Calculated properties

the reaction (CH3)3CNH2* → CH3C(CH2)(CH3)NH2* + H* on Ru(0001) precovered with 5.9 CH3 per nm² (1.02 nm² cell) was studied in harmonic transition-state theory on optB88-vdW//rev-vdW-DF2 (remark: the same calculation in rev-vdW-DF2 missed its lab check on clean surfaces' barriers; any barrier to entering the layer is left out; may be too fast, as any rise to the separated fragments isn't counted), where its log10(sr) at 300 °C, with sr the reactive sticking coefficient without blocking by the layer equals -3.5.